Relaxed structures from a DFT study of interstitial He at the Si core of the Lomer edge dislocation in SiC (F-43m)

They can include metastable forms and reference structures, such as a clean host or a free molecule. Learned potentials proposed many of the starting structures, and made any amorphous part.

The defect in the dipole's cell (C280HeSi280), relaxed in r2SCAN:
561
Lattice="15.3561 -15.482 -1.5404 15.3562 15.482 1.5401 0 0 12.3218" pbc="T T T"
Si 15.314 -13.821 0
C 13.916 -12.653 0
C 16.969 -12.725 0
Si 15.748 -9.398 0
Si 18.828 -9.44 0
Si 12.738 -9.321 0
Si 9.729 -9.209 0
C 14.277 -8.266 0
C 17.313 -8.304 0
C 20.43 -8.348 0.001
C 8.187 -8.197 0
C 11.271 -8.209 0
Si 6.647 -5.167 0.003
Si 9.727 -5.167 0.002
Si 12.737 -5.076 0.002
Si 15.732 -4.989 0
Si 18.82 -4.946 0
Si 21.966 -4.877 0
Si 25.122 -4.877 0
C 8.187 -4.185 0.005
C 5.175 -4.066 0.004
C 11.2 -4.066 0.004
C 14.165 -3.908 0
C 17.214 -3.86 0
C 20.339 -3.789 0
C 26.749 -3.789 0
C 23.544 -3.69 0
Si 7.036 -1.042 -0.001
Si 9.338 -1.042 -0.001
Si 4.174 -0.681 0.001
Si 12.2 -0.681 0.001
Si 1.125 -0.584 0
Si 15.25 -0.584 0
Si 18.355 -0.516 0
Si 28.733 -0.516 0
Si 21.55 -0.364 0
Si 25.537 -0.364 0
C 15.067 -14.907 1.54
Si 14.074 -11.565 1.54
Si 17.124 -11.632 1.54
C 18.76 -10.56 1.54
C 15.665 -10.491 1.54
C 12.678 -10.376 1.54
Si 8.187 -7.186 1.541
Si 11.274 -7.19 1.541
Si 14.288 -7.198 1.541
Si 17.325 -7.192 1.54
Si 20.433 -7.199 1.54
Si 23.544 -7.203 1.54
C 6.64 -6.181 1.542
C 9.735 -6.181 1.542
C 12.779 -6.122 1.542
C 15.788 -6.083 1.54
C 18.866 -6.072 1.54
C 21.988 -6.032 1.54
Si 8.187 -3.177 1.541
Si 5.25 -3.019 1.541
Si 11.125 -3.019 1.541
Si 14.041 -2.823 1.541
Si 17.095 -2.758 1.54
Si 20.256 -2.665 1.54
Si 26.832 -2.665 1.54
Si 23.544 -2.535 1.54
C 6.771 -2.05 1.54
C 9.603 -2.05 1.54
C 3.929 -1.761 1.541
C 12.446 -1.761 1.541
C 15.464 -1.671 1.54
C 18.558 -1.611 1.54
C 28.529 -1.611 1.54
C 21.771 -1.48 1.54
C 25.317 -1.48 1.54
Si 6.235 1.436 1.541
Si 10.14 1.436 1.541
Si 3.048 1.597 1.54
Si 13.327 1.597 1.54
Si 16.417 1.661 1.54
Si 19.438 1.757 1.54
Si 27.649 1.757 1.54
Si 22.255 2.085 1.54
Si 24.833 2.085 1.54
C 8.187 2.416 1.542
C 4.78 2.656 1.54
C 11.595 2.656 1.54
C 14.762 2.756 1.54
C 17.815 2.828 1.54
C 20.701 3.047 1.54
C 26.387 3.047 1.54
C 23.544 3.321 1.54
Si 6.619 5.953 1.542
Si 9.756 5.953 1.542
Si 12.903 6.041 1.541
Si 15.983 6.084 1.54
Si 18.993 6.161 1.54
Si 22.002 6.273 1.54
C 8.187 7.116 1.541
C 11.301 7.134 1.542
C 14.418 7.178 1.541
C 17.454 7.216 1.54
C 20.46 7.273 1.54
Si 18.994 10.406 1.542
Si 12.911 10.535 1.54
Si 15.999 10.492 1.54
C 14.517 11.622 1.54
C 17.566 11.574 1.541
Si 15.314 -13.821 3.081
C 13.916 -12.653 3.08
C 16.969 -12.725 3.08
Si 15.748 -9.398 3.08
Si 18.828 -9.44 3.08
Si 12.739 -9.322 3.08
Si 9.729 -9.21 3.081
C 14.278 -8.267 3.08
C 17.314 -8.304 3.08
C 20.43 -8.348 3.079
C 8.187 -8.198 3.081
C 11.271 -8.211 3.08
Si 6.649 -5.165 3.081
Si 9.726 -5.165 3.08
Si 12.735 -5.074 3.08
Si 15.732 -4.99 3.08
Si 18.82 -4.946 3.08
Si 21.966 -4.877 3.08
Si 25.122 -4.877 3.08
C 8.187 -4.18 3.08
C 5.178 -4.061 3.081
C 11.197 -4.061 3.08
C 14.164 -3.908 3.08
C 17.214 -3.86 3.08
C 20.339 -3.789 3.08
C 26.749 -3.789 3.08
C 23.544 -3.69 3.08
Si 7.037 -1.041 3.08
Si 9.337 -1.041 3.08
Si 4.177 -0.679 3.081
Si 12.197 -0.679 3.08
Si 1.126 -0.584 3.081
Si 15.249 -0.584 3.08
Si 18.354 -0.516 3.08
Si 28.733 -0.516 3.08
Si 21.55 -0.364 3.08
Si 25.538 -0.364 3.08
C 5.898 0.377 3.08
C 10.477 0.377 3.08
C 2.799 0.514 3.081
C 13.575 0.514 3.08
C 16.663 0.575 3.08
C 19.761 0.672 3.08
C 27.327 0.672 3.08
C 22.725 1.068 3.08
C 24.362 1.068 3.08
Si 8.187 3.581 3.08
Si 4.908 3.763 3.08
Si 11.467 3.763 3.08
Si 14.607 3.85 3.081
Si 17.657 3.916 3.08
Si 20.608 4.099 3.08
Si 26.479 4.099 3.08
Si 23.544 4.286 3.08
C 6.595 4.788 3.08
C 9.779 4.788 3.08
C 12.971 4.922 3.081
C 16.066 4.991 3.08
C 19.053 5.106 3.08
C 22.013 5.268 3.08
C 25.074 5.268 3.08
Si 11.298 8.283 3.081
Si 14.406 8.29 3.081
Si 17.443 8.284 3.081
Si 20.457 8.292 3.081
C 12.865 9.41 3.081
C 15.943 9.399 3.081
C 18.952 9.36 3.082
C 9.743 9.45 3.081
Si 14.636 12.724 3.081
Si 17.69 12.659 3.081
C 16.267 13.811 3.081
C 15.067 -14.907 4.621
Si 14.074 -11.565 4.621
Si 17.123 -11.632 4.621
C 18.759 -10.559 4.62
C 15.665 -10.49 4.621
C 12.678 -10.376 4.621
Si 8.187 -7.186 4.62
Si 11.274 -7.19 4.62
Si 14.288 -7.198 4.62
Si 17.325 -7.192 4.62
Si 20.434 -7.2 4.62
Si 23.544 -7.204 4.62
C 6.64 -6.181 4.619
C 9.735 -6.181 4.619
C 12.779 -6.122 4.619
C 15.788 -6.083 4.621
C 18.866 -6.073 4.62
C 21.988 -6.032 4.62
Si 8.187 -3.177 4.62
Si 5.25 -3.019 4.62
Si 11.125 -3.019 4.62
Si 14.041 -2.823 4.62
Si 17.095 -2.758 4.621
Si 20.256 -2.665 4.621
Si 26.832 -2.665 4.621
Si 23.544 -2.536 4.621
C 6.771 -2.05 4.621
C 9.603 -2.05 4.621
C 3.929 -1.761 4.62
C 12.446 -1.761 4.62
C 15.464 -1.671 4.621
C 18.558 -1.611 4.621
C 28.529 -1.611 4.621
C 21.771 -1.48 4.621
C 25.317 -1.48 4.621
Si 6.235 1.436 4.62
Si 10.14 1.436 4.62
Si 3.048 1.597 4.621
Si 13.327 1.597 4.621
Si 16.417 1.661 4.621
Si 19.438 1.757 4.621
Si 27.649 1.757 4.621
Si 22.255 2.085 4.621
Si 24.833 2.085 4.621
C 8.187 2.416 4.62
C 4.78 2.656 4.621
C 11.595 2.656 4.621
C 14.762 2.756 4.621
C 17.815 2.828 4.621
C 20.701 3.047 4.621
C 26.387 3.047 4.621
C 23.544 3.321 4.621
Si 6.619 5.953 4.619
Si 9.756 5.953 4.619
Si 12.903 6.041 4.62
Si 15.983 6.084 4.621
Si 18.992 6.16 4.621
Si 22.002 6.272 4.621
C 8.187 7.116 4.62
C 11.301 7.134 4.619
C 14.417 7.178 4.621
C 17.453 7.215 4.621
C 20.46 7.271 4.621
Si 18.996 10.408 4.621
Si 12.912 10.535 4.621
Si 15.999 10.492 4.621
C 14.517 11.622 4.621
C 17.567 11.574 4.621
Si 8.187 3.601 6.149
Si 15.313 -13.821 6.161
C 13.916 -12.653 6.161
C 16.967 -12.726 6.161
Si 15.748 -9.398 6.161
Si 18.827 -9.44 6.161
Si 12.738 -9.321 6.161
Si 9.729 -9.209 6.161
C 14.277 -8.266 6.161
C 17.313 -8.304 6.161
C 20.43 -8.348 6.16
C 8.187 -8.197 6.161
C 11.271 -8.209 6.161
Si 6.647 -5.167 6.159
Si 9.727 -5.167 6.159
Si 12.737 -5.076 6.159
Si 15.732 -4.99 6.161
Si 18.82 -4.947 6.161
Si 21.966 -4.877 6.161
Si 25.122 -4.877 6.161
C 8.187 -4.185 6.156
C 5.175 -4.066 6.157
C 11.2 -4.066 6.157
C 14.165 -3.908 6.161
C 17.214 -3.86 6.161
C 20.339 -3.789 6.161
C 26.748 -3.79 6.161
C 23.544 -3.691 6.161
Si 7.036 -1.042 6.162
Si 9.338 -1.042 6.162
Si 4.174 -0.681 6.16
Si 12.2 -0.681 6.16
Si 1.125 -0.584 6.161
Si 15.25 -0.584 6.161
Si 18.355 -0.516 6.161
Si 28.733 -0.516 6.161
Si 21.55 -0.364 6.161
Si 25.537 -0.364 6.161
C 5.892 0.373 6.157
C 10.482 0.373 6.157
C 2.798 0.513 6.161
C 13.577 0.514 6.161
C 16.664 0.575 6.161
C 19.761 0.672 6.161
C 27.327 0.672 6.161
C 22.725 1.068 6.161
C 24.362 1.068 6.161
Si 4.906 3.765 6.159
Si 11.468 3.765 6.159
Si 14.608 3.85 6.161
Si 17.657 3.916 6.161
Si 20.609 4.098 6.161
Si 26.479 4.099 6.161
Si 23.544 4.286 6.161
C 6.592 4.795 6.156
C 9.783 4.795 6.156
C 12.972 4.923 6.161
C 16.066 4.991 6.161
C 19.053 5.106 6.161
C 22.013 5.268 6.161
C 25.074 5.268 6.161
Si 11.297 8.282 6.16
Si 14.406 8.29 6.161
Si 17.443 8.284 6.16
Si 20.457 8.292 6.16
C 9.743 9.45 6.161
C 12.865 9.409 6.161
C 15.943 9.399 6.161
C 18.952 9.36 6.16
Si 14.636 12.724 6.161
Si 17.69 12.659 6.161
C 16.267 13.811 6.161
C 15.067 -14.907 7.701
Si 14.073 -11.565 7.701
Si 17.122 -11.632 7.701
C 18.759 -10.559 7.701
C 15.664 -10.49 7.701
C 12.677 -10.375 7.701
Si 8.187 -7.185 7.701
Si 11.273 -7.189 7.701
Si 14.288 -7.198 7.701
Si 17.325 -7.192 7.701
Si 20.434 -7.2 7.701
Si 23.544 -7.204 7.701
C 6.64 -6.179 7.701
C 9.735 -6.179 7.701
C 12.779 -6.121 7.701
C 15.788 -6.083 7.701
C 18.866 -6.073 7.701
C 21.988 -6.033 7.701
Si 8.187 -3.186 7.695
Si 5.244 -3.027 7.697
Si 11.131 -3.027 7.697
Si 14.042 -2.824 7.701
Si 17.096 -2.759 7.701
Si 20.256 -2.665 7.701
Si 26.832 -2.666 7.701
Si 23.544 -2.536 7.701
C 6.766 -2.067 7.691
C 9.609 -2.067 7.691
C 3.928 -1.762 7.701
C 12.446 -1.762 7.7
C 15.464 -1.671 7.701
C 18.559 -1.612 7.701
C 28.529 -1.612 7.701
C 21.771 -1.48 7.701
C 25.316 -1.48 7.701
Si 6.217 1.438 7.691
Si 10.158 1.438 7.691
Si 3.044 1.597 7.701
Si 13.331 1.597 7.701
Si 16.418 1.661 7.701
Si 19.439 1.757 7.701
Si 27.649 1.757 7.701
Si 22.255 2.085 7.701
Si 24.832 2.085 7.701
C 8.187 2.462 7.674
C 4.771 2.657 7.701
C 11.604 2.657 7.701
C 14.764 2.756 7.701
C 17.816 2.828 7.701
C 20.701 3.047 7.701
C 26.386 3.047 7.701
C 23.544 3.321 7.701
Si 6.619 5.953 7.699
Si 9.756 5.953 7.699
Si 12.904 6.041 7.701
Si 15.983 6.084 7.701
Si 18.993 6.161 7.701
Si 22.002 6.273 7.701
C 8.187 7.116 7.701
C 11.301 7.134 7.7
C 14.418 7.178 7.701
C 17.454 7.216 7.701
C 20.46 7.273 7.701
Si 18.994 10.406 7.699
Si 12.911 10.535 7.701
Si 15.999 10.492 7.701
C 14.516 11.622 7.701
C 17.566 11.574 7.701
Si 15.313 -13.821 9.241
C 13.915 -12.653 9.241
C 16.966 -12.726 9.241
Si 15.748 -9.398 9.241
Si 18.827 -9.44 9.242
Si 12.738 -9.321 9.241
Si 9.729 -9.209 9.241
C 14.277 -8.266 9.241
C 17.313 -8.304 9.241
C 20.43 -8.348 9.242
C 8.187 -8.196 9.241
C 11.271 -8.209 9.241
Si 6.648 -5.165 9.242
Si 9.727 -5.165 9.241
Si 12.737 -5.076 9.241
Si 15.732 -4.99 9.241
Si 18.82 -4.947 9.241
Si 21.966 -4.877 9.241
Si 25.121 -4.877 9.241
C 8.187 -4.181 9.241
C 5.175 -4.064 9.242
C 11.199 -4.064 9.241
C 14.165 -3.908 9.241
C 17.215 -3.86 9.241
C 20.339 -3.789 9.241
C 26.748 -3.79 9.241
C 23.544 -3.691 9.241
Si 7.029 -1.087 9.242
Si 9.346 -1.087 9.241
Si 4.18 -0.681 9.242
Si 12.195 -0.681 9.241
Si 1.126 -0.584 9.242
Si 15.249 -0.584 9.241
Si 18.354 -0.516 9.241
Si 28.733 -0.516 9.241
Si 21.55 -0.364 9.241
Si 25.537 -0.364 9.241
C 5.908 0.363 9.241
C 10.466 0.363 9.241
C 2.801 0.513 9.242
C 13.574 0.513 9.241
C 16.663 0.575 9.241
C 19.761 0.672 9.241
C 27.327 0.672 9.241
He 8.187 0.977 9.242
C 22.725 1.068 9.241
C 24.362 1.068 9.241
Si 8.188 3.606 9.241
Si 4.905 3.764 9.242
Si 11.47 3.764 9.241
Si 14.609 3.85 9.241
Si 17.658 3.917 9.241
Si 20.609 4.099 9.241
Si 26.478 4.099 9.241
Si 23.544 4.287 9.241
C 6.591 4.795 9.241
C 9.784 4.795 9.241
C 12.972 4.923 9.242
C 16.067 4.992 9.241
C 19.054 5.106 9.241
C 22.013 5.268 9.241
C 25.074 5.268 9.241
Si 11.297 8.282 9.241
Si 14.406 8.29 9.241
Si 17.443 8.284 9.241
Si 20.458 8.293 9.241
C 9.743 9.449 9.241
C 12.865 9.409 9.241
C 15.943 9.399 9.241
C 18.952 9.361 9.241
Si 14.635 12.723 9.241
Si 17.689 12.658 9.241
C 16.267 13.811 9.241
C 15.067 -14.907 10.782
Si 14.074 -11.565 10.782
Si 17.123 -11.632 10.782
C 18.759 -10.559 10.782
C 15.664 -10.49 10.782
C 12.678 -10.376 10.782
Si 8.187 -7.185 10.782
Si 11.273 -7.189 10.782
Si 14.288 -7.198 10.782
Si 17.325 -7.192 10.782
Si 20.434 -7.2 10.782
Si 23.544 -7.204 10.782
C 6.64 -6.179 10.782
C 9.735 -6.179 10.782
C 12.779 -6.121 10.782
C 15.788 -6.083 10.782
C 18.866 -6.073 10.782
C 21.988 -6.032 10.782
Si 8.187 -3.186 10.788
Si 5.244 -3.027 10.786
Si 11.131 -3.027 10.786
Si 14.042 -2.824 10.782
Si 17.096 -2.758 10.782
Si 20.256 -2.665 10.781
Si 26.832 -2.665 10.781
Si 23.544 -2.536 10.781
C 6.766 -2.067 10.792
C 9.609 -2.067 10.792
C 3.928 -1.762 10.783
C 12.446 -1.762 10.782
C 15.464 -1.671 10.782
C 18.559 -1.611 10.782
C 28.529 -1.612 10.781
C 21.771 -1.48 10.781
C 25.316 -1.48 10.781
Si 6.217 1.438 10.792
Si 10.158 1.438 10.792
Si 3.044 1.597 10.782
Si 13.331 1.597 10.782
Si 16.418 1.661 10.782
Si 19.439 1.757 10.782
Si 27.649 1.758 10.781
Si 22.255 2.085 10.782
Si 24.832 2.085 10.782
C 8.187 2.462 10.809
C 4.771 2.657 10.782
C 11.604 2.657 10.782
C 14.765 2.756 10.782
C 17.816 2.828 10.782
C 20.701 3.047 10.782
C 26.386 3.047 10.781
C 23.544 3.321 10.782
Si 6.619 5.953 10.783
Si 9.756 5.953 10.783
Si 12.904 6.041 10.782
Si 15.983 6.084 10.782
Si 18.993 6.161 10.782
Si 22.002 6.273 10.782
C 8.187 7.116 10.782
C 11.301 7.134 10.782
C 14.418 7.178 10.782
C 17.454 7.216 10.782
C 20.46 7.273 10.782
Si 18.994 10.406 10.782
Si 12.911 10.535 10.782
Si 15.999 10.492 10.782
C 14.516 11.622 10.782
C 17.566 11.574 10.782
C 5.892 0.373 12.326
C 10.482 0.373 12.326
C 2.798 0.513 12.322
C 13.577 0.514 12.322
C 16.664 0.575 12.322
C 19.761 0.672 12.322
C 27.326 0.672 12.322
C 22.725 1.068 12.322
C 24.362 1.068 12.322
Si 8.187 3.601 12.334
Si 4.906 3.765 12.324
Si 11.468 3.765 12.324
Si 14.608 3.85 12.322
Si 17.657 3.917 12.322
Si 20.609 4.099 12.322
Si 26.479 4.099 12.322
Si 23.544 4.287 12.322
C 6.592 4.795 12.327
C 9.783 4.795 12.327
C 12.972 4.923 12.322
C 16.067 4.992 12.322
C 19.053 5.106 12.322
C 22.013 5.268 12.322
C 25.074 5.268 12.322
Si 11.297 8.282 12.323
Si 14.406 8.29 12.322
Si 17.443 8.284 12.322
Si 20.458 8.293 12.322
C 9.743 9.45 12.322
C 12.865 9.409 12.322
C 15.943 9.399 12.322
C 18.952 9.361 12.322
Si 14.635 12.724 12.322
Si 17.689 12.658 12.322
C 16.267 13.811 12.322
